1. Ti$_{2}$WCu$_{6}$ in P6/mmm: PET-MAD-S 1.6 (machine-learned potential) formation enthalpy 0.03 eV/atom